DFT-r2SCAN predicts that Ca47NiSn16O16 (space group Fmm2, No. 42) has a density of 3.81 g/cc, a signed distance to the hull of all other phases (positive above) of 28 meV/atom, a cohesive energy Ec of 4.27 eV atom⁻¹ and a total DOS at the Fermi energy of 0.10 per eV per atom.

DFT-r2SCAN predicts that NiSn7Ge16O48 (space group C2, No. 5) has a density of 4.98 g/cc, a signed distance to the hull of all other phases (positive above) of 99 meV/atom and a cohesive energy Ec of 4.83 eV atom⁻¹.

DFT-r2SCAN predicts that BaNi2Sn2 (space group P4/nmm, No. 129) has a density of 7.37 g/cc, a signed distance to the hull of all other phases (positive above) of 86 meV/atom, a cohesive energy Ec of 3.90 eV atom⁻¹ and a total DOS at the Fermi energy of 0.67 per eV per atom.

DFT-r2SCAN predicts that Rb2MgGeTe4 (space group I-42m, No. 121) has a density of 4.50 g/cc, a signed distance to the hull of all other phases (positive above) of -12 meV/atom and a cohesive energy Ec of 2.88 eV atom⁻¹.

DFT-r2SCAN predicts that TiCoGe (space group P-62m) has a density of 7.27 g/cc, a signed distance to the hull of all other phases (positive above) of -16 meV/atom, a cohesive energy Ec of 5.00 eV atom⁻¹ and a total DOS at the Fermi energy of 0.29 per eV per atom.

r2SCAN+rVV10 predicts that NiSn3Ge8Te12 (space group P1, No. 1) has a density of 6.22 g/cc, a signed distance to the hull of all other phases (positive above) of 84 meV/atom, a cohesive energy Ec of 3.30 eV atom⁻¹ and a total DOS at the Fermi energy of 0.13 per eV per atom.

DFT-r2SCAN predicts that Hg2GeTe4 (space group I-4) has a density of 6.95 g/cc, a signed distance to the hull of all other phases (positive above) of -12 meV/atom and a cohesive energy Ec of 2.13 eV atom⁻¹.

DFT-r2SCAN gives Y3Co8Sn4 (space group P6_3mc, No. 186) a density of 7.86 g/cc, a signed distance to the hull of all other phases (positive above) of 83 meV/atom, a cohesive energy Ec of 4.49 eV atom⁻¹ and a total DOS at the Fermi energy of 0.56 per eV per atom.

DFT-r2SCAN predicts that YRuSn2 (space group Cmcm, No. 63) has a density of 8.20 g/cc, a signed distance to the hull of all other phases (positive above) of -21 meV/atom, a cohesive energy Ec of 4.79 eV atom⁻¹ and a total DOS at the Fermi energy of 0.38 per eV per atom.

r2SCAN+rVV10 gives Sr3PdGe3 (space group C2/m, No. 12) a density of 5.31 g/cc, a signed distance to the hull of all other phases (positive above) of 22 meV/atom, a cohesive energy Ec of 3.95 eV atom⁻¹ and a total DOS at the Fermi energy of 0.38 per eV per atom.

r2SCAN+rVV10 gives BiSbS3 (space group Pnma, No. 62) a density of 5.72 g/cc, a signed distance to the hull of all other phases (positive above) of 2 meV/atom and a cohesive energy Ec of 3.30 eV atom⁻¹.

DFT-r2SCAN predicts that Zn6Ti36PN23 (space group Cm, No. 8) (nonmagnetic calculation) has a density of 5.42 g/cc, a cohesive energy Ec of 5.89 eV atom⁻¹ and a total DOS at the Fermi energy of 0.465 per eV per atom.

DFT-r2SCAN predicts that Pd13Te2 (space group P-1, No. 2) has a density of 11.44 g/cc, a signed distance to the hull of all other phases (positive above) of 19 meV/atom, a cohesive energy Ec of 4.00 eV atom⁻¹ and a total DOS at the Fermi energy of 0.66 per eV per atom.

DFT-r2SCAN gives CaCrO4·H2O (space group Pbca, No. 61) a density of 2.84 g/cc, a signed distance to the hull of all other phases (positive above) of 8 meV/atom and a cohesive energy Ec of 4.74 eV atom⁻¹. When it is measured, the density is 2.79 g/cm³.

DFT-r2SCAN predicts that Ir16O45(NO3) (space group R32, No. 155) (nonmagnetic calculation) has a density of 9.29 g/cc, a cohesive energy Ec of 4.49 eV atom⁻¹ and a total DOS at the Fermi energy of 0.487 per eV per atom.

r2SCAN+rVV10 gives Zr4AsTe5 (space group C2/m, No. 12) a density of 6.57 g/cc, a signed distance to the hull of all other phases (positive above) of 23 meV/atom, a cohesive energy Ec of 5.06 eV atom⁻¹ and a total DOS at the Fermi energy of 0.37 per eV per atom.

DFT-r2SCAN gives MnPt5Sn (space group P4/mmm, No. 123) a density of 16.19 g/cc, a signed distance to the hull of all other phases (positive above) of 34 meV/atom, a cohesive energy Ec of 5.44 eV atom⁻¹ and a total DOS at the Fermi energy of 0.51 per eV per atom.

DFT-PBEsol predicts that B20 NiSi (space group P213) has a density of 6.46 g/cc, a signed distance to the hull of all other phases (positive above) of 90 meV/atom and a total DOS at the Fermi energy of 0.32 per eV per atom. When NiSi (B31 (MnP type), Pnma) is measured, the density is 5.86 g/cm³.

r2SCAN+rVV10 predicts that ScZrN2 (space group P4/mmm) has a density of 5.86 g/cc, a signed distance to the hull of all other phases (positive above) of -7 meV/atom, a cohesive energy Ec of 7.13 eV atom⁻¹ and a total DOS at the Fermi energy of 0.21 per eV per atom.

DFT-r2SCAN predicts that Eu3PbO (space group Pm-3m, No. 221) has a density of 8.91 g/cc, a signed distance to the hull of all other phases (positive above) of -73 meV/atom, a cohesive energy Ec of 4.17 eV atom⁻¹ and a total DOS at the Fermi energy of 0.48 per eV per atom.

DFT-r2SCAN predicts that Y4Hf4N7F (space group R3m) (no spin) has a density of 9.44 g/cc, a cohesive energy Ec of 6.73 eV atom⁻¹ and a total DOS at the Fermi energy of 0.202 per eV per atom.

DFT-r2SCAN predicts that HfZr5N3 (space group C2/m, No. 12) has a density of 7.68 g/cc, a signed distance to the hull of all other phases (positive above) of 11 meV/atom, a cohesive energy Ec of 6.83 eV atom⁻¹ and a total DOS at the Fermi energy of 0.42 per eV per atom.

DFT-PBEsol gives rocksalt scandium monoarsenide (space group Fm-3m, No. 225) a density of 5.03 g/cc, a signed distance to the hull of all other phases (positive above) of -304 meV/atom and a total DOS at the Fermi energy of 0.14 per eV per atom.

DFT-r2SCAN predicts that Ba24FeMo7O48 (space group P1, No. 1) has a density of 6.18 g/cc, a signed distance to the hull of all other phases (positive above) of 4 meV/atom and a cohesive energy Ec of 5.61 eV atom⁻¹.

r2SCAN+rVV10 predicts that Sc2SiSe (space group I4_1/amd, No. 141) has a density of 4.02 g/cc, a signed distance to the hull of all other phases (positive above) of 55 meV/atom, a cohesive energy Ec of 5.32 eV atom⁻¹ and a total DOS at the Fermi energy of 0.16 per eV per atom.

DFT-r2SCAN gives TlCaHfF7 (space group Cmcm, No. 63) a density of 5.69 g/cc, a signed distance to the hull of all other phases (positive above) of -2 meV/atom and a cohesive energy Ec of 5.41 eV atom⁻¹.

DFT-r2SCAN predicts that YIrO4 (space group P2/c, No. 13) has a density of 7.67 g/cc, a signed distance to the hull of all other phases (positive above) of 81 meV/atom, a cohesive energy Ec of 5.80 eV atom⁻¹ and a total DOS at the Fermi energy of 0.20 per eV per atom.

r2SCAN+U predicts that double perovskite La2FeCrO6 (space group P2_1/c, No. 14) has a density of 6.65 g/cc and a signed distance to the hull of all other phases (positive above) of 9 meV/atom.

DFT-r2SCAN predicts that MnHf7Zr8O32 (space group Fmm2, No. 42) has a density of 7.84 g/cc, a signed distance to the hull of all other phases (positive above) of 55 meV/atom and a cohesive energy Ec of 7.44 eV atom⁻¹.

DFT-r2SCAN predicts that Dy4Te3S4 (space group C2/m) has a density of 6.33 g/cc and a signed distance to the hull of all other phases (positive above) of -2 meV/atom.

DFT-r2SCAN gives K2Si4O9 (space group P-1) a density of 2.35 g/cc, a signed distance to the hull of all other phases (positive above) of -4 meV/atom and a cohesive energy Ec of 5.92 eV atom⁻¹. When K2Si4O9 (phase not stated) is measured, the density is 2.335 g/cm³.

DFT-r2SCAN predicts that IrB2 (space group Pmmn) has a density of 12.43 g/cc, a signed distance to the hull of all other phases (positive above) of 58 meV/atom, a cohesive energy Ec of 6.59 eV atom⁻¹ and a total DOS at the Fermi energy of 0.26 per eV per atom.